{"formula": "4H-SiC", "case": "Si-site Sc paired with Si-site Mg, 4H polytype, charge +1, spin 2, on the hexagonal site of Si and the quasi-cubic site of Si, about Cs symmetry, nucleus: Si with 4 C at 1.86 to 1.89 Å, 5.98 Å from the atom with the most spin, mean of 2 alike", "xc": "PBEsol on HSE06 geometries", "remark": "the ground state is unsure; not a gapped ground state in this method; the isotropic part lacks core polarization", "A_iso(²⁹Si) [MHz]": 5.03, "²⁹Si dipolar hyperfine coupling T (A∥ = a_iso + 2T) [MHz]": -0.48}